Calculated properties

Calculations on an extra N atom in amorphous Ru80P20 (mean over cells, no tunneling) with PBEsol + harmonic transition-state theory on rescaled r²SCAN geometries and vibrations (remark: not checked against measurements; for H in metallic glasses such barriers are mostly above the measured ones; a learned potential made the glass; may be off by several orders of magnitude) yield a lg(D/(m²·s⁻¹)) at 25 °C of -29.8, a lg(D/(m²·s⁻¹)) at 100 °C of -25.1 and a lg(D/(m²·s⁻¹)) at 400 °C of -16.9.

With PBEsol + harmonic transition-state theory on rescaled r²SCAN geometries and vibrations, we obtain for iodine diffusing interstitially in ruthenium aluminide (RuAl) [Pm-3m] (host Al pushed off its site and replaced by I in the relaxed initial state) (remark: not checked against measurements; the lowest interstitial has a host atom off its site, which may take a high barrier to reach; the small cell strains the interstitial, raising its energy; the small cell strains the saddle, raising its energy; most of the impurity would be trapped at vacancies, so a measured diffusivity would be lower; reaching this path from the most stable site may cost more) a base-10 logarithm of the diffusivity D (m²/s) at 100 °C of -30.9, a base-10 logarithm of the diffusivity D (m²/s) at 400 °C of -20.2, a base-10 logarithm of the diffusivity D (m²/s) at 800 °C of -15.2, an activation energy for diffusion from the Arrhenius slope at 400 °C of 1.78 eV and a log10 D0 (D0 in m²/s, T = 400 °C) of -6.8.

With RPBE + harmonic transition-state theory on rescaled r²SCAN geometries and vibrations, we obtain for an added hydrogen atom in amorphous Ru72B28 (averaged over the simulated samples, no tunneling contribution) (remark: the same calculation in r2SCAN missed its lab check on diffusion barriers; for H in metallic glasses such barriers are mostly above the measured ones; a learned potential made the glass; may be off by several orders of magnitude) a lg(D/(m²·s⁻¹)) at 25 °C of -18.4, a lg(D/(m²·s⁻¹)) at 100 °C of -16.0 and a lg(D/(m²·s⁻¹)) at 400 °C of -11.9.

Calculations on oxygen diffusing interstitially in diniobium nitride (Nb2N) [P-31m] (along the fastest diffusion direction, in the (001) plane) with r²SCAN + harmonic transition-state theory (remark: not checked against measurements) yield a base-10 logarithm of the diffusivity D (m²/s) at 100 °C of -29.3, a base-10 logarithm of the diffusivity D (m²/s) at 400 °C of -19.0, a base-10 logarithm of the diffusivity D (m²/s) at 800 °C of -14.1, an activation energy for diffusion from the Arrhenius slope at 400 °C of 1.73 eV and a log10 D0 (D0 in m²/s, T = 400 °C) of -6.0.

With RPBE + harmonic transition-state theory on rescaled r²SCAN geometries and vibrations, we obtain for carbon diffusing interstitially in tantalum diboride (TaB2) [P6/mmm] (along the fastest diffusion direction, in the (001) plane) (remark: not checked against measurements; the real crystal is probably full of vacancies, unlike this ideal one; most of the impurity would be trapped at vacancies, so a measured diffusivity would be lower) a base-10 logarithm of the diffusivity D (m²/s) at 100 °C of -14.8, a base-10 logarithm of the diffusivity D (m²/s) at 400 °C of -11.2, a base-10 logarithm of the diffusivity D (m²/s) at 800 °C of -9.6, an activation energy for diffusion from the Arrhenius slope at 400 °C of 0.59 eV and a log10 D0 (D0 in m²/s, T = 400 °C) of -6.9.

Calculations on fluorine diffusing interstitially in hafnium (Hf) [P6_3/mmc] (direction of lowest diffusivity, approximately isotropic) with PBEsol + harmonic transition-state theory on rescaled r²SCAN geometries and vibrations (remark: not checked against measurements) yield a base-10 logarithm of the diffusivity D (m²/s) at 100 °C of -25.4, a base-10 logarithm of the diffusivity D (m²/s) at 400 °C of -17.0, a base-10 logarithm of the diffusivity D (m²/s) at 800 °C of -13.1, an activation energy for diffusion from the Arrhenius slope at 400 °C of 1.40 eV and a log10 D0 (D0 in m²/s, T = 400 °C) of -6.5.

Calculations on N migration by the interstitial mechanism in Ni2Al3 [P-3m1] (in the slowest direction, along [001]) with r²SCAN+rVV10 + harmonic transition-state theory on rescaled r²SCAN geometries and vibrations (remark: not checked against measurements; the lowest interstitial has a host atom off its site, which may take a high barrier to reach; in the undisturbed crystal it would dissolve less, bind to vacancies more strongly and perhaps move faster; the barrier within one plane is at rougher settings; one hop wasn't confirmed by a DFT saddle, so a barrier may be higher; reaching this path from the most stable site may cost more) yield a base-10 logarithm of the diffusivity D (m²/s) at 100 °C of -34.5, a base-10 logarithm of the diffusivity D (m²/s) at 400 °C of -22.0, a base-10 logarithm of the diffusivity D (m²/s) at 800 °C of -16.2, an activation energy for diffusion from the Arrhenius slope at 400 °C of 2.07 eV and a log10 D0 (D0 in m²/s, T = 400 °C) of -6.5.

With PBEsol + harmonic transition-state theory on rescaled r²SCAN geometries and vibrations, we obtain for argon diffusing interstitially in platinum (Pt) [Fm-3m] (host Pt pushed off its site and replaced by Ar in the relaxed initial state) (remark: not checked against measurements; run without spin, though r2SCAN would give the crystal moments; the small cell strains the interstitial, raising its energy; the small cell strains the saddle, raising its energy; the barrier differs much at the rougher settings that chose the path; most of the impurity would be trapped at vacancies, so a measured diffusivity would be lower; reaching this path from the most stable site may cost more) a base-10 logarithm of the diffusivity D (m²/s) at 100 °C of -13.7, a base-10 logarithm of the diffusivity D (m²/s) at 400 °C of -10.8, a base-10 logarithm of the diffusivity D (m²/s) at 800 °C of -9.5, an activation energy for diffusion from the Arrhenius slope at 400 °C of 0.46 eV and a log10 D0 (D0 in m²/s, T = 400 °C) of -7.4.

With RPBE + harmonic transition-state theory on rescaled r²SCAN geometries and vibrations, we obtain for chlorine diffusing interstitially in niobium mononitride (NbN) [P-6m2] (ground state Cl_N with the N atom pushed out, slow direction lying in (001)) (remark: not checked against measurements; the small cell strains the interstitial, raising its energy; the small cell strains the saddle, raising its energy; a lower path may have been missed; most of the impurity would be trapped at vacancies, so a measured diffusivity would be lower; reaching this path from the most stable site may cost more) a base-10 logarithm of the diffusivity D (m²/s) at 100 °C of -59.3, a base-10 logarithm of the diffusivity D (m²/s) at 400 °C of -35.8, a base-10 logarithm of the diffusivity D (m²/s) at 800 °C of -25.0, an activation energy for diffusion from the Arrhenius slope at 400 °C of 3.90 eV and a log10 D0 (D0 in m²/s, T = 400 °C) of -6.6.

With r²SCAN + harmonic transition-state theory, we obtain for fluorine diffusing interstitially in vanadium (V) [Im-3m] (remark: not checked against measurements; run without spin, though r2SCAN would give the crystal moments) a base-10 logarithm of the diffusivity D (m²/s) at 100 °C of -16.3, a base-10 logarithm of the diffusivity D (m²/s) at 400 °C of -12.2, a base-10 logarithm of the diffusivity D (m²/s) at 800 °C of -10.3, an activation energy for diffusion from the Arrhenius slope at 400 °C of 0.68 eV and a log10 D0 (D0 in m²/s, T = 400 °C) of -7.1.

Calculations on an extra N atom in amorphous Ru70Ta30 (mean over cells, no tunneling) with r²SCAN + harmonic transition-state theory (remark: not checked against measurements; the glass itself settled at a site, which makes this unsure; a most stable site has a host atom moved to another place, and a lower one may have been missed; for H in metallic glasses such barriers are mostly above the measured ones; a learned potential made the glass; may be off by several orders of magnitude) yield a lg(D/(m²·s⁻¹)) at 25 °C of -35.8, a lg(D/(m²·s⁻¹)) at 100 °C of -29.9 and a lg(D/(m²·s⁻¹)) at 400 °C of -19.5.

With RPBE + harmonic transition-state theory on rescaled r²SCAN geometries and vibrations, we obtain for He migration by the interstitial mechanism in NiAl [Pm-3m] (remark: not checked against measurements; rough, as the barrier is comparable to kT; most of the impurity would be trapped at vacancies, so a measured diffusivity would be lower) a base-10 logarithm of the diffusivity D (m²/s) at 100 °C of -7.4, a base-10 logarithm of the diffusivity D (m²/s) at 400 °C of -7.1, a base-10 logarithm of the diffusivity D (m²/s) at 800 °C of -7.0, an activation energy for diffusion from the Arrhenius slope at 400 °C of 0.04 eV and a log10 D0 (D0 in m²/s, T = 400 °C) of -6.8.